Computed values

We ran LAK on ScMg2CSb in P4/mmm and found that its formation energy from the elements is -0.36 eV/atom.
We ran r2SCAN on intermetallic Mo2ReTc in Ama2 and found that its formation energy from the elements is 0.04 eV/atom.
We ran HSE06 on BeSnO3 in R-3c and found that its formation energy from the elements is -2.06 eV/atom.
We ran r²SCAN+rVV10 on RaBe2Cl6 (radium beryllium chloride) in C2 and found that its formation energy from the elements is -2.13 eV/atom.